DFT results

According to r2SCAN+rVV10, N2H4/monolayer WSe2, freestanding (adsorbed as the whole molecule, 0.66 per square nanometre) has a shortest nonbonded distance from adsorbate N to surface Se of 3.39 Å, a largest change in N-H bond length on adsorption of 0.003 Å and a largest change in N-N bond length on adsorption of -0.003 Å.